{"formula": "Au2SnBi", "sg": "#59", "xc": "r2SCAN+rVV10", "real part of the dielectric function at 633 nm": -21, "imaginary part of the dielectric function at 633 nm": 20}
{"formula": "MgPd9Te2", "sg": "#123", "xc": "r²SCAN", "real part of the dielectric function at 633 nm": -7.4, "imaginary part of the dielectric function at 633 nm": 32}
{"formula": "CeNi2Al3", "sg": "#191", "xc": "r²SCAN", "real part of the dielectric function at 633 nm": -0.13, "imaginary part of the dielectric function at 633 nm": 13}
{"formula": "Mg4Au2Ga5", "sg": "P2/m", "xc": "r²SCAN", "real part of the dielectric function at 633 nm": -25, "imaginary part of the dielectric function at 633 nm": 20}
{"formula": "La2Ir2AsPO2", "sg": "#99", "xc": "r²SCAN", "real part of the dielectric function at 633 nm": 8.6, "imaginary part of the dielectric function at 633 nm": 4.8}
{"formula": "Ta3AuN", "sg": "#63", "xc": "r²SCAN", "real part of the dielectric function at 633 nm": 4.6, "imaginary part of the dielectric function at 633 nm": 22}
{"formula": "TaIr", "sg": "#11", "xc": "r²SCAN", "real part of the dielectric function at 633 nm": 7.4, "imaginary part of the dielectric function at 633 nm": 23}
{"formula": "Sr3Au5", "sg": "#63", "xc": "r²SCAN", "real part of the dielectric function at 633 nm": -0.55, "imaginary part of the dielectric function at 633 nm": 11}
{"formula": "Co2VSi", "sg": "#123", "xc": "r²SCAN", "real part of the dielectric function at 633 nm": 11, "imaginary part of the dielectric function at 633 nm": 23}
{"formula": "VCo2Cu", "sg": "Fm-3m", "xc": "r²SCAN", "real part of the dielectric function at 633 nm": 14, "imaginary part of the dielectric function at 633 nm": 38}
{"formula": "CaMg3Ga2", "sg": "#71", "xc": "r²SCAN", "real part of the dielectric function at 633 nm": -6.8, "imaginary part of the dielectric function at 633 nm": 35}
{"formula": "V2WRu9", "sg": "R3m", "xc": "r²SCAN", "real part of the dielectric function at 633 nm": -2.8, "imaginary part of the dielectric function at 633 nm": 47}
{"formula": "La5Ru3Zn2", "sg": "#199", "xc": "r²SCAN", "real part of the dielectric function at 633 nm": 3.1, "imaginary part of the dielectric function at 633 nm": 26}
{"formula": "Mg6Ir2Pt", "sg": "#164", "xc": "r²SCAN", "real part of the dielectric function at 633 nm": -6.1, "imaginary part of the dielectric function at 633 nm": 17}
{"formula": "Pd2AlSn", "sg": "P4/mmm", "xc": "r²SCAN", "real part of the dielectric function at 633 nm": -11, "imaginary part of the dielectric function at 633 nm": 22}
{"formula": "Cu5Zn7", "sg": "#12", "xc": "r²SCAN", "real part of the dielectric function at 633 nm": -12, "imaginary part of the dielectric function at 633 nm": 8.2}
{"formula": "La2Ag7Al3", "sg": "#10", "xc": "r²SCAN", "real part of the dielectric function at 633 nm": -6.1, "imaginary part of the dielectric function at 633 nm": 14}
{"formula": "SrCaAuSi3", "sg": "#69", "xc": "r²SCAN", "real part of the dielectric function at 633 nm": 16, "imaginary part of the dielectric function at 633 nm": 12}
{"formula": "Sr2Pt5Ga4", "sg": "#69", "xc": "r²SCAN", "real part of the dielectric function at 633 nm": -7.4, "imaginary part of the dielectric function at 633 nm": 12}
{"formula": "Y2Fe5C4", "sg": "#69", "xc": "r²SCAN", "real part of the dielectric function at 633 nm": 7.6, "imaginary part of the dielectric function at 633 nm": 20}
{"formula": "B2 VRu", "sg": "#221", "xc": "r²SCAN", "real part of the dielectric function at 633 nm": 7.9, "imaginary part of the dielectric function at 633 nm": 33}
{"formula": "Hf6NiIr5", "sg": "#71", "xc": "r²SCAN", "real part of the dielectric function at 633 nm": -0.73, "imaginary part of the dielectric function at 633 nm": 12}
{"formula": "1T-molybdenum disulfide", "sg": "#164", "xc": "r2SCAN+rVV10", "real part of the dielectric function at 633 nm": -0.49, "imaginary part of the dielectric function at 633 nm": 7.2}
{"formula": "NiPdAl2", "sg": "P4/mmm", "xc": "r²SCAN", "real part of the dielectric function at 633 nm": -2.1, "imaginary part of the dielectric function at 633 nm": 4.8}
{"formula": "CaLaRh2Ga4", "sg": "Amm2", "xc": "r²SCAN", "real part of the dielectric function at 633 nm": -2.2, "imaginary part of the dielectric function at 633 nm": 14}
{"formula": "Y4Te3", "sg": "I-43d", "xc": "r2SCAN+rVV10", "real part of the dielectric function at 633 nm": -4.2, "imaginary part of the dielectric function at 633 nm": 12}
{"formula": "Nb4AuAl", "sg": "Cmmm", "xc": "r²SCAN", "real part of the dielectric function at 633 nm": -5.3, "imaginary part of the dielectric function at 633 nm": 22}
{"formula": "LaScNi4", "sg": "#216", "xc": "r²SCAN", "real part of the dielectric function at 633 nm": -5.5, "imaginary part of the dielectric function at 633 nm": 32}
{"formula": "La4RhPt", "sg": "#11", "xc": "r²SCAN", "real part of the dielectric function at 633 nm": -6.6, "imaginary part of the dielectric function at 633 nm": 15}
{"formula": "Ca2Pt2Sn", "sg": "#71", "xc": "r²SCAN", "real part of the dielectric function at 633 nm": -1.2, "imaginary part of the dielectric function at 633 nm": 8.2}
{"formula": "Ba2CaPtO6", "sg": "#225", "xc": "r²SCAN", "real part of the dielectric function at 633 nm": 0.62, "imaginary part of the dielectric function at 633 nm": 2.3}
{"formula": "PrIrIn5", "sg": "#123", "xc": "r²SCAN", "real part of the dielectric function at 633 nm": 1.8, "imaginary part of the dielectric function at 633 nm": 23}